Simulation summary

We ran DFT (PBEsol) on CsPbInBr5Cl (P1, No. 1) and found that its effective mass of electrons is 0.96 m_0. We ran HSEsol on Sc2Ag2SnS6 (C2/m) and found that its effective mass of electrons is 0.63 m_0. We ran DFT (PBEsol) on Be2SiCN4 (I-4, No. 82) and found that its effective mass of electrons is 0.38 m_0. We ran DFT (r2SCAN) on RbSrSb (P4/nmm, No. 129) and found that its effective mass of electrons is 0.25 m_0. We ran LAK on Al7BSb8 (Imm2, No. 44) and found that its effective mass of electrons is 0.20 m_0. We ran r2SCAN+SOC on CaSn2S3 (I4/mmm) and found that its effective mass of electrons is 0.10 m_0. When SnSi3O8 (P-4m2) is calculated with DFT (PBEsol), the effective mass of electrons is 0.74 m_0. We ran DFT (PBEsol) on YScIn4N6 (C2/m, No. 12) and found that its effective mass of electrons is 0.11 m_0. When KSeO4 (P-1, No. 2) is calculated with DFT (r2SCAN), the effective mass of electrons is 1.62 m_0. When CsBaIrH6 (F-43m, No. 216) is calculated with vdW-DF3-opt1, the effective mass of electrons is 1.16 m_0. We ran DFT (PBEsol) on zinc pyroarsenate (Zn2As2O7) (P-1, No. 2) and found that its effective mass of electrons is 0.29 m_0. When a sheet of AsNbO4 (P-1) (1 layer) is calculated with HISS+SOC, the effective mass of electrons is 1.88 m_0.